cubic Na<sub>3</sub>TeF [Pm-3m], +0.5% (001) biaxial strain | WC | electron band mass: 0.23 m₀
tetragonal HfFe<sub>4</sub>Al<sub>8</sub> [I4/mmm], pressurized to 2.5 GPa | PBEsol+DMFT | largest persistent d-electron local moment in the paramagnet: 0.853 μB | largest instantaneous d-shell moment m<sub>inst</sub>: 1.836 μB | mass enhancement factor: 2.341
Co6Pt2FeNi [Amm2] | DFT (PBEsol) | ρ: 12.22 g/cm3 | average nearest-neighbour interatomic distance: 2.453 Å | lattice parameter a: 4.070 Å | cell length b: 2.577 Å | unit-cell edge length c: 22.25 Å | average Pt-site bond length (12 nearest neighbors): 2.669 Å
tetragonal NpIr<sub>2</sub>Si<sub>2</sub> [P4/nmm], [001] axis strained uniaxially by +0.75% | PET-OMat-S (machine-learned potential) (remark: not the ground state) | lowest zone-center optical phonon frequency (negative if imaginary): 59.04 1/cm